Computed values

- trigonal Cl6CsSnY in P312, under biaxial strain of -1.5% in the (0001) plane: PBEsol average electronic part of the relative permittivity 2.929, long-wavelength refractive index n∞ averaged over polarisation directions 1.712, birefringence n∥ − n⊥ relative to the optic axis -0.169
- orthorhombic BeCl3Cs in Cmc21: r²SCAN volume per atom 29.4 Å^3/atom
- orthorhombic ordered Cd0.2Zn0.8Te in Imm2: PBEsol volume per atom 29.1 Å^3/atom
- w-BN, applied [11-20]–[1-100] shear of +1.5%: non-SCC DFTB (tight binding) E_strained − E_unstrained 1.385 meV per atom, σ_shear 4.646 GPa
- CuF in I4/mmm: r²SCAN+rVV10 mass per unit volume 6.002 g/cm³, mean nearest-neighbor separation 2.142 Å, a-axis length 3.001 Å, length of lattice vector c 10.14 Å, average first-shell bond length around the Cu site 2.142 Å
- cubic GeIrMo in F-43m: PBEsol ΔEf -0.11 eV atom⁻¹
- orthorhombic Hg2SeTe2Zn in Imm2, uniaxially strained by -3.6% along [100]: LDA computed Eg 0.00 eV
- cubic BeO in F-43m, at 8 gigapascals: WC computed Eg 6.79 eV; vs measured: BeO (P63mc) at ambient pressure: band gap = 10.4 eV
- Mg2CuGaSe4 in I-42m, +2.4% uniaxial strain along [110]: HISS+SOC computed Eg 2.56 eV
- Hf4PdAl in I422: HSE06 ΔEf -0.38 eV atom⁻¹
- CaGeP2O8 in C2/m: HSE06 average Ca-site bond length (6 nearest neighbors) 2.458 Å
- monoclinic Cu2GeO4 in C2/c: HSE06 lowest zone-centre optic mode frequency (negative when imaginary) 117.0 cm⁻¹